Calculated properties

| compound | symmetry | system | functional | remark | result |
|---|---|---|---|---|---|
| caesium niobate | No. 160 | - | GGA-PBEsol | - | electron effective mass 1.71 m_e |
| CaVI4 (calcium vanadium iodide) | No. 10 | - | DSH | - | computed band gap 5.23 eV |
| La2PbI2 (lanthanum lead iodide) | No. 166 | (001) in-plane biaxial strain of +1% | r²SCAN+rVV10 | - | hole mass (harmonic mean over directions) 0.625 m_e; energy relative to the unstrained cell 1.369 meV/atom; mean in-plane stress, positive in tension 0.552 GPa |
| cadmium tin arsenide | No. 40 | +1.5% biaxial (001) strain at constant perpendicular cell length | r²SCAN | - | density of states within about 0.4 eV of the Fermi level 0.115 states/eV per atom; energy relative to the unstrained cell 4.170 meV/atom; mean in-plane stress, positive in tension 1.644 GPa |
| AgLuTe2 (silver lutetium telluride) | No. 166 | - | WC | - | electron effective mass 0.22 m_e |
| YSH | No. 187 | - | MACE-MPA-0 (machine-learned potential) | - | volume 15.4 Å³/atom |
| NaLiTa2O6 (sodium lithium tantalum oxide) | No. 146 | R3 ordered phase, 23% dissimilar pairs | SG4 | - | computed band gap 1.97 eV |
| In2TiCl6 | P-3m1 | - | r²SCAN+rVV10 | - | computed smallest direct gap 1.661 eV |
| AgPSe | No. 62 | (001) in-plane biaxial strain of +0.8% | r²SCAN | - | density of states within about 0.4 eV of the Fermi level 0.125 states/eV per atom; energy relative to the unstrained cell 0.565 meV/atom; mean in-plane stress, positive in tension 0.520 GPa |
| InAl5As4Bi2 | No. 156 | - | GGA-PBEsol | - | formation energy -0.16 eV/atom |
| Co-Au-Ag-In compound CoAu2AgIn2 | No. 160 | - | GGA-PBEsol | doubtful: it relaxed to a cell whose proportions differ from the given one's by over 8% | formation energy 0.16 eV/atom |
| Sr2Y2O5 (strontium yttrium oxide) | No. 123 | - | MS2 | - | volume 16.8 Å³/atom |
| CdZnO2 (cadmium zinc oxide) | No. 156 | - | r²SCAN | - | formation energy -1.37 eV/atom |
| ZrSi2-type hafnium digermanide | - | - | GGA-PBEsol | - | density of states within about 0.2 eV of the Fermi level 0.277 states/eV per atom |
| HfTaTi2O8 (hafnium tantalum titanium oxide) | No. 12 | in the unit cell of HfTaNb2O8 | r²SCAN | - | mean distance to the nearest neighbour 2.006 Å; mean distance from the Ti site to its 6 nearest neighbours 2.045 Å |
| Cr5Al2CN2 | No. 166 | magnetic moments reversed on every other (11-20) plane | HSE06 | - | density of states within about 0.4 eV of the Fermi level 0.267 states/eV per atom; largest spin moment on one atom 2.456 μB |
| Cs2LiCoC6N6 | Fm-3m | - | HSE06 | - | lattice constant a 10.53 Å; density 2.773 g/cm³; mean distance to the nearest neighbour 1.596 Å |
| NaScTe2 (sodium scandium telluride) | No. 166 | - | r²SCAN | - | formation energy -1.43 eV/atom |
| Ac2HfN2S2 | No. 139 | - | SevenNet-l3i5+D3(BJ) (machine-learned potential) | without LO-TO splitting | highest zone-center phonon 575 cm-1 |
| Hf2SnSe6 | C2/m | - | HSE06 | - | computed smallest direct gap 1.510 eV |
| NaNbSe2 | P-6m2 | - | RPA@r²SCAN | - | formation energy -1.18 eV/atom |
| Ru-Sn compound Ru3Sn4 | No. 166 | - | r²SCAN | - | elastic constant C33 232.9 GPa; elastic constant C44 49.91 GPa; Poisson's ratio (Hill average) 0.348; longitudinal speed of sound in a polycrystal 4.690 km/s; transverse speed of sound in a polycrystal 2.265 km/s; elastic Debye temperature 287.0 K |
| C24H12 | P21/c | - | rVV10 | without LO-TO splitting | highest zone-center phonon 3118 cm-1 |
| MnFe5Pd2 | Pmmm | - | r²SCAN | - | volume 13.2 Å³/atom |